Computed values

Task: estimate the r2SCAN+rVV10 result for P4132 Ta3Al2C(110) on I4/mmm Pt2Si(112).
Answer: ideal work of separation (W_sep) 4.02 J m-2, closest atomic contact across the interface 2.39 Å and contact potential difference Φ(Ta₃Al₂C) − Φ(Pt₂Si) -1.25 eV

Task: estimate the DFT-r2SCAN result for S-for-As substitution at the TiN/In₀.₅Ga₀.₅As interface, TiN(001) ∥ In₀.₅Ga₀.₅As(001) (1.44×10¹⁴ cm⁻²) (remark: the Fermi level reaches a band edge; an idealized interface; this method failed its lab check on Si and Ge).
Answer: n-SBH shift relative to the undoped interface 0.17 eV

Q: What does DFT-r2SCAN give for a substitutional Ga impurity (Ge or Si site) at the Ge-on-Si(110) interface (1.59×10¹⁴ cm⁻²)?
A: The ΔE_seg (bulk Si → interface) is -0.47 eV, the ΔE_seg (bulk Ge → interface) is 0.07 eV and the solute energy difference (germanium interior minus silicon interior) is -0.54 eV.

Task: estimate the r2SCAN+rVV10 result for Al (111)/α-silicon nitride-type Si₃N₄ (101̄0).
Answer: equilibrium interfacial distance d0 2.23 Å